Simulation summary

We ran r²SCAN on NaAl(AsO4)F [C2/c] and found that its average phonon frequency of the Na atoms is 198 1/cm, its average phonon frequency of the Al atoms is 422 1/cm, its average phonon frequency of the As atoms is 346 1/cm, its average phonon frequency of the O atoms is 494 1/cm and its average phonon frequency of the F atoms is 362 1/cm. When PdSe [P4₂/m, No. 84] (300 K) is calculated with r²SCAN, the median free path of the heat carriers is 110 nm, the thermal-conductivity-weighted median phonon group velocity is 2.0 km/s and the median phonon scattering time for heat-carrying modes is 52 ps.